DFT results

r2SCAN+rVV10 predicts that an unsupported (001) nanosheet comprising 6 cationic layers of m-Hf<sub>0.5</sub>Zr<sub>0.5</sub>O<sub>2</sub> (P21/c) (Hf/Zr alternating plane by plane, after adsorption of 2 HF per side per 27 Å² cell) (remark: not checked against measurements) has a surface stress σ<sub>s</sub> parallel to the 5.11 Å side of the cell (+ tensile, − compressive) of -0.93 N/m, a surface stress f<sub>⊥</sub> (perpendicular to the 5.11 Å cell edge, positive for tension) of -0.98 N/m and an absolute in-plane shear surface stress parallel to the 5.11 Å cell edge of 1.22 N/m.